Computed values

According to PET-MAD-S 1.6 (machine-learned potential), RuCuAl4 [Cmmm] (-1% biaxial strain in the (100) plane) has an E_strained − E_unstrained of 2.321 meV/atom and a mean in-plane normal stress in the tension-positive convention of -2.664 GPa.
At the PET-OMat-S+D3(BJ) (machine-learned potential) level, Cd4Mn2Se3Te3 [Pm] (-3.6% biaxial strain in the (001) plane) shows an E_strained − E_unstrained of 17.21 meV/atom and a mean in-plane normal stress in the tension-positive convention of -2.533 GPa.